Simulation summary

crystal & space group & system & method & remark & electron work function [eV] \\
\hline
monoclinic ordered ZrSi$_{0.5}$Ge$_{0.5}$ & No. 11 & (010) face, film 3.9 angstroms in thickness & r2SCAN & - & 3.92 \\
rhombohedral Fe$_3$Ni$_2$ & No. 166 & (0001) face, film 8.1 angstroms in thickness & vdW-DF2 & - & 3.62 \\
rhombohedral FeNi & No. 166 & (11$\bar{2}$0) face, film 7.6 angstroms in thickness & PBE & - & 4.21 \\
B11 TiAg & P4/nmm & (110) surface, 4.1 Å film & PBEsol & - & 4.01 \\
trigonal C$_2$NNbZr$_2$ & No. 164 & (10$\bar{1}$0) face, film 5.6 angstroms in thickness & AM05 & - & 3.38 \\
L12 La3In & Pm-3m & (111) surface, 8.8 Å film & r2SCAN & - & 3.09 \\
orthorhombic ClOV & No. 59 & isolated sheet, layer number N = 1 & LDA & - & 5.39 \\
tetragonal FeNiS$_2$Tl & No. 119 & (100) face, film 5.5 angstroms in thickness & PBE & not the ground state & 4.30 \\